Computed values

[r2SCAN-L] In2GaN3 (space group R3, rhombohedral), neutral Ga monovacancy (site 1 of 2), calculated in a cell of 24 atoms: calculated occupied-unoccupied gap = 0.152 eV
[r²SCAN] Cu4In5Sn3 (space group I-42m, tetragonal): ρ_calc = 7.731 g/cm3, nearest-neighbor distance averaged over all atoms = 2.738 angstrom, a = 6.325 angstrom, c = 12.72 angstrom, mean interatomic distance between copper and its 8 nearest neighbouring atoms = 2.744 angstrom
[GGA-PBEsol] Ba3AlSb2O9 (space group P-3m1, trigonal), C substitutional on O (next to 2 Sb), 1 in every 18 substituted: density of states N(E) averaged over approximately E_F ± 0.4 eV = 0.133 states/eV per atom
[r²SCAN] Y3Sc5N8 (space group Pm, monoclinic), neutral Sc monovacancy (site 1 of 5), calculated in a cell of 32 atoms: average nearest-neighbor outward relaxation at the defect site = 0.128 angstrom, maximum change in position of a host atom = 0.137 angstrom
[GGA-PBEsol] GeBi2Se4 (space group R-3m, rhombohedral), neutral Se-on-Bi antisite defect, (0001) biaxial strain ε = +0.8% (indexed on the ordered crystal's axes), 28 atoms per cell, elemental reference states: E_f = -0.16 eV
[r2SCAN+rVV10] dimanganese boride (010) surface (space group Fddd, orthorhombic), t_film = 7.1 Å (remark: doubtful: the cells may be in different spin or electronic states, so their differences needn't come from the stated change): density of states N(E) averaged over approximately E_F ± 0.2 eV = 0.921 states/eV per atom
[HSE] SnGe2STe2 (space group P3m1), neutral S vacancy, 24-atom cell (remark: doubtful): total spin moment m_s of the cell = 0.249 μB, largest atomic spin magnetic moment = 0.010 μB
[r²SCAN] Mn2VCo6Ge3 (space group Immm): mean interatomic distance between vanadium and its 8 nearest neighbouring atoms = 2.440 angstrom
[r2SCAN+D3(BJ)] HfTe (space group P4/nmm, tetragonal): a = 3.702 angstrom, c = 7.191 angstrom
[r²SCAN] Zn6SSe5 (space group Pmm2, orthorhombic), Fe substitutional on Zn (site 3 of 4), 1 in every 24 substituted: calculated widest band gap in the vicinity of the Fermi level = 0.874 eV, calculated occupied-unoccupied gap = 0.874 eV
[HSE] Pd6S (space group P-31c, trigonal), Pt substitutional on Pd, 1 in every 36 substituted (remark: doubtful: it includes the strain energy of another functional's geometry): substitutional energy = 0.23 eV
[HSE] Hf3PdNi2Al3 (10-10) surface (space group P-62m, hexagonal), t_film = 12.0 Å: calculated band gap = 0.00 eV